Simulation summary

formula & case & functional & remark & smallest bonded C–H distance [Å] & d$_{max}$(C–H) [Å] & internuclear distance of the carbon-carbon bond [Å] & perpendicular height above the outermost heavy atom of the adsorbate-free substrate [Å] \\
\hline
clean amorphous HfO$_2$ & C atom (bonded to 3 H and C) of intact adsorbed EtOH, adsorbed at an areal density of 0.84/nm² & r2SCAN+rVV10 & one small patch, and a learned potential made the glass; at best metastable, as a reacted form is lower & 1.09 & 1.10 & 1.51 & 0.9 \\